Simulation summary

* hydroxylated monoclinic HfO2(-111), with 2.3 terminal OH and 2.3 bridging OH per nm², reaction RuCp2 → Ru(C5H5)* + C5H5* (RuCp2 = bis(cyclopentadienyl)ruthenium), 1.31 nm² cell, gas at 10 Pa: transition-state theory on ωB97M-V//r2SCAN+rVV10 (remark: r2SCAN+rVV10 missed its lab check on sticking probabilities; the adsorbed and transition states count from slightly different forms of the surface; the product can fall back, so it assumes a further step that takes 1 s; with estimated vibrations) log10 of the site-normalized net reaction rate in s⁻¹ at 150 °C, with competing channels neglected -21.7, log10 of the site-normalized net reaction rate in s⁻¹ at 250 °C, with competing channels neglected -20.0, log10 of the site-normalized net reaction rate in s⁻¹ at 350 °C, with competing channels neglected -18.9, log10 of the site-normalized net reaction rate in s⁻¹ at 450 °C, with competing channels neglected -18.0
* amorphous SiO2 surface with an OH density of 4.1 nm⁻², Mo(CO)6 adsorbed on a full inhibitor layer of (dimethylamino)dimethyl(octyl)silane (bound by SiMe2(nOct)(NMe2) + H* → SiC10H23* + C2H7N; 2.8 per nm²), less one molecule per cell,, 1.45 nm² cell: r2SCAN+rVV10 (remark: not checked against measurements; a better pose may have been missed; one patch of a glass that a learned potential made; the reference layer relaxed to a lower form; the slab has a lower form) adsorption energy for molecular (undissociated) adsorption, negative if favorable -0.52 eV